Calculations on La$_\text{Ga}$ in α-gallium sesquioxide (neutral charge state, relaxed off-site La, defect density 1e20 cm^-3, orientation-averaged) with PBEsol (partly with r²SCAN force constants) + T-matrix and Boltzmann transport (remark: the same calculation in r2SCAN missed its lab check; the change in the bonds probably reaches beyond the atoms calculated) yield a lattice thermal conductivity at 300 K with a boundary scattering length of 20 nm of 5.04 W/m-K, a lattice thermal conductivity at 300 K with a boundary scattering length of 100 nm of 7.34 W/m-K and a lattice thermal conductivity at 300 K with a boundary scattering length of 1000 nm of 10.5 W/m-K. With r²SCAN + T-matrix and Boltzmann transport, we obtain for a vacancy on O's site in tetragonal germanium(IV) oxide (neutral charge state, isotropic average) (remark: this method missed its lab check; a lower structure may have been missed; this charge state may not be the stable one) a κ$_{lat}$(300 K) at a defect concentration of 1×10¹⁷ cm⁻³ of 53.5 W/m-K, a lattice thermal conductivity κ$_L$ (300 K, 1e18 defects/cm³) of 53.2 W/m-K, a phononic thermal conductivity at 300 K with 1 × 10¹⁹ defects per cubic centimetre of 50.3 W/m-K, a lattice thermal conductivity at 300 K for a defect concentration of 1 × 10²⁰ cm⁻³ of 37.0 W/m-K and a 300 K lattice thermal conductivity at a defect density of 1E21 cm-3 of 16.6 W/m-K. Calculations on Ir$_\text{C}$ in cubic diamond (carbon) (charge -1, defect conc. 1E20 cm-3, w/o free-carrier scattering) with r²SCAN + T-matrix and Boltzmann transport (remark: this method missed its lab check on dopants that give free carriers) yield a lattice thermal conductivity at 300 K with a boundary scattering length of 20 nm of 59.4 W/m-K, a lattice thermal conductivity at 300 K with a boundary scattering length of 100 nm of 147 W/m-K and a lattice thermal conductivity at 300 K with a boundary scattering length of 1000 nm of 240 W/m-K. With HSE06 (partly with r²SCAN force constants) + T-matrix and Boltzmann transport, we obtain for Y$_\text{Si}$ in 4H-carborundum (4H polytype, quasi-cubic Si site, q = 0, spin moment 1 μ$_B$, defect density 1e20 cm⁻³, isotropic average) (remark: the same calculation in r2SCAN missed its lab check; leaves out scattering by the defect's spin or reorientation; rough, as its electronic state depends on the k-points) a lattice thermal conductivity at 300 K with a boundary scattering length of 20 nm of 24.9 W/m-K, a lattice thermal conductivity at 300 K with a boundary scattering length of 100 nm of 51.1 W/m-K and a lattice thermal conductivity at 300 K with a boundary scattering length of 1000 nm of 78.4 W/m-K. With PBEsol (partly with r²SCAN force constants) + T-matrix and Boltzmann transport, we obtain for Na$_\text{Al}$ in aluminium antimonide (AlSb) (No. 216) (charge -2, defect conc. 1E20 cm-3, w/o free-carrier scattering) (remark: the same calculation in r2SCAN missed its lab check on dopants that give free carriers; rough, as an atom is too loosely held to be harmonic) a lattice thermal conductivity at 300 K with defect scattering from the mass difference only of 40.4 W/m-K. Calculations on Cr on Sn's site in rutile SnO2 (P42/mnm) (neutral, 2 unpaired electrons, averaged over directions) with r²SCAN + T-matrix and Boltzmann transport (remark: this method missed its lab check; leaves out scattering by the defect's spin or reorientation) yield a κ$_{lat}$(300 K) at a defect concentration of 1×10¹⁷ cm⁻³ of 47.1 W/m-K, a lattice thermal conductivity κ$_L$ (300 K, 1e18 defects/cm³) of 47.0 W/m-K, a phononic thermal conductivity at 300 K with 1 × 10¹⁹ defects per cubic centimetre of 46.1 W/m-K, a lattice thermal conductivity at 300 K for a defect concentration of 1 × 10²⁰ cm⁻³ of 39.1 W/m-K and a 300 K lattice thermal conductivity at a defect density of 1E21 cm-3 of 21.2 W/m-K.